Calculated properties

When cubic Laves phase LaAl₂ is calculated with optB86b-vdW, the G (polycrystalline average) is 46.5 GPa, the aggregate Young's modulus is 114 GPa, the polycrystalline Poisson's ratio ν is 0.228, the elastic constant C11 is 144 GPa, the elastic constant C12 is 33.5 GPa and the elastic constant C13 is 33.5 GPa. As measured, it has a C11 of 144 GPa. We ran BLYP on BaZnF₄ [Cmc2₁, no. 36] and found that its G (polycrystalline average) is 21.1 GPa, its aggregate Young's modulus is 56.1 GPa, its polycrystalline Poisson's ratio ν is 0.327, its elastic constant C11 is 110 GPa, its elastic constant C12 is 39.3 GPa and its elastic constant C13 is 57.2 GPa.